Computed values

formula & symmetry & case & method & result \\
\hline
BaSr3SeTe3 & Amm2 & +1% biaxial strain in the (010) plane & PET-OMAD-S (machine-learned potential) & strain energy per atom 1.937 meV/atom; mean in-plane stress (negative in compression) 0.855 GPa \\
In5AlP4Sb2 & Cm & -0.5% uniaxial strain along [010] & r2SCAN & strain energy per atom 0.191 meV/atom; axial stress under uniaxial loading (tensile positive) -0.433 GPa \\
trigonal AuBi$_{4}$CuIn$_{2}$ & P3m1, No. 156 & (0001) biaxial strain, ε = +1% & PET-OMat-S (machine-learned potential) & strain energy per atom 0.749 meV/atom; mean in-plane stress (negative in compression) 0.434 GPa \\
tetragonal AlB$_{4}$N$_{5}$ & I$\bar{4}$m2, No. 119 & (100) biaxial strain, ε = -0.5% & PBEsol & strain energy per atom 0.961 meV/atom; mean in-plane stress (negative in compression) -4.443 GPa \\
Pb3SnSe2Te2 & P4/mmm & -1.5% uniaxial strain along [110] & BLYP & strain energy per atom 2.397 meV/atom; axial stress under uniaxial loading (tensile positive) -1.486 GPa \\
tetragonal GaNaTe₂ & No. 115 & +1% biaxial strain parallel to (001) & vdW-DF-C09 & strain energy per atom 0.869 meV/atom; mean in-plane stress (negative in compression) 0.408 GPa \\
Chevrel-phase Mo$_{3}$Te$_{4}$ & - & -2% uniaxial deformation along [0001] & HSE06 & strain energy per atom 1.053 meV/atom; axial stress under uniaxial loading (tensile positive) -0.635 GPa \\
L12 Pd3Sn & Pm-3m & -3% biaxial strain in the (001) plane, other dimensions held & LDA & strain energy per atom 40.75 meV/atom; mean in-plane stress (negative in compression) -15.43 GPa \\
rhombohedral As$_{3}$Ga$_{4}$In$_{3}$P$_{4}$ & R3m, No. 160 & (0001) biaxial strain, ε = -1.5% & SevenNet-l3i5 (machine-learned potential) & strain energy per atom 4.179 meV/atom; mean in-plane stress (negative in compression) -1.842 GPa \\
hexagonal SnTi$_{2}$ & P6$_{3}$/mmc, No. 194 & -3% uniaxial deformation along [11$\bar{2}$0] & HISS & strain energy per atom 10.25 meV/atom; axial stress under uniaxial loading (tensile positive) -5.801 GPa \\
zinc-blende GaSb & F-43m & -2.4% biaxial strain in the (001) plane, other dimensions held & PET-OMAD-S (machine-learned potential) & strain energy per atom 11.71 meV/atom; mean in-plane stress (negative in compression) -2.896 GPa \\
orthorhombic B$_{4}$Mn & Pnnm, No. 58 & +1.5% uniaxial deformation along [100] & PET-OMat-S (machine-learned potential) & strain energy per atom 2.142 meV/atom; axial stress under uniaxial loading (tensile positive) 6.425 GPa \\
Ti2Nb4Mo8AlAg & C2/m & -0.8% uniaxial strain along [100] & MACE-MPA-0 (machine-learned potential) & strain energy per atom 0.393 meV/atom; axial stress under uniaxial loading (tensile positive) -0.991 GPa \\
In5AlP5Sb & P3m1 & +2% uniaxial strain along [1-100], other dimensions held & PET-OMat-S (machine-learned potential) & strain energy per atom 3.104 meV/atom; axial stress under uniaxial loading (tensile positive) 1.819 GPa \\
tetragonal Au$_{5}$Zn$_{3}$ & P4/mmm, No. 123 & ε$_{biax}$ = +1.5% in the (001) plane, all other strains zero & PET-MAD-S 1.6 (machine-learned potential) & strain energy per atom 4.919 meV/atom; mean in-plane stress (negative in compression) 3.121 GPa \\
tetragonal In$_{3}$Ru & P4$_{2}$/mnm, No. 136 & (110) biaxial strain, ε = +2% & PET-OMat-S+D3(BJ) (machine-learned potential) & strain energy per atom 8.868 meV/atom; mean in-plane stress (negative in compression) 3.079 GPa \\